{"compound": "hydroxylated α-cristobalite SiO2(101) (single silanols, 4.9 OH/nm²)", "system": "band of the O-H stretch of hydrogen-bonded OH bonded to Si (the 3rd highest in wavenumber of 3 such; one mode per cell) at the reacting site after the step O-SiMe3* + Sn(NMe2)4 → O-Sn(NMe2)3* + SiMe3(NMe2) (earlier: SiMe3(NMe2) binds at O-H and loses NMe2 as HNMe2), slab model with a cell area of 1.6 nm²", "method": "GGA-PBEsol", "remark": "the product may have lower forms", "mean internuclear distance r of the bonds taking part in the stretch [Å]": 1.037}
{"compound": "amorphous Si3N4 with 4.3 NH2 and 4.3 NH per nm²", "system": "band of the Si-N stretch of NH bonded to Hf and Si (one mode per cell) at the reacting site after the step N-H* + Hf(NMe2)4 → N-Hf(NMe2)3* + HNMe2, 1.2 nm² cell", "method": "GGA-PBEsol", "remark": "one small patch, and a learned potential made the glass; the product may have lower forms", "mean internuclear distance r of the bonds taking part in the stretch [Å]": 1.718}
{"compound": "amorphous InGaZnO4 surface model (OH coverage = 6.9 nm⁻²)", "system": "band of the O-H stretch of hydrogen-bonded OH bonded to Ga and In (one mode per cell) at the reacting site before the step O-H* + O-SiH2(NHtBu)* → (O)2SiH2* + tBuNH2 (earlier: SiH2(NHtBu)2 binds at O-H and loses NHtBu as tBuNH2), slab model with a cell area of 1.2 nm²", "method": "GGA-PBEsol", "remark": "one small patch, and a learned potential made the glass", "mean internuclear distance r of the bonds taking part in the stretch [Å]": 1.025}
{"compound": "clean Mo(110) surface", "system": "band of the symmetric Mo-C stretch of CH2 bonded to two Mo and O (mixed with the skeletal bend at O bonded to C and two Mo; skeletal bend at Mo bonded to C and 10 Mo; one mode per cell) at the reacting site after the step OMe* → H2C=O* + H* (earlier: OMe is adsorbed alone), slab model with a cell area of 1.1 nm²", "method": "r2SCAN+rVV10", "remark": "the product may have lower forms", "mean internuclear distance r of the bonds taking part in the stretch [Å]": 2.296, "longitudinal interatomic force constant (Cartesian IFC) of the bond [eV/Å²]": 4.7, "contribution of the assigned motion to the band [%]": 42}
{"compound": "otherwise H-passivated Si(001)-(2×1) surface", "system": "band of the Si-C stretch of CH3 bonded to Si (one mode per cell) at the reacting site after the step SiH3CH3(g) → SiH3* + CH3* (at the two atoms of one dimer (bare Si and bare Si)), slab model with a cell area of 2.4 nm²", "method": "r2SCAN+rVV10", "remark": "the product may have lower forms", "mean internuclear distance r of the bonds taking part in the stretch [Å]": 1.897, "longitudinal interatomic force constant (Cartesian IFC) of the bond [eV/Å²]": 12.6}
{"compound": "clean Ir(111) surface", "system": "band of the C-H stretch of CH bonded to two C and Ir (the higher in wavenumber of 2 such; 4 modes per cell) at the reacting site after the step RuCp2 → Ru(C5H5)* + C5H5*, slab model with a cell area of 1.0 nm²", "method": "r2SCAN+rVV10", "remark": "the product may have lower forms", "mean internuclear distance r of the bonds taking part in the stretch [Å]": 1.084, "longitudinal interatomic force constant (Cartesian IFC) of the bond [eV/Å²]": 32.8}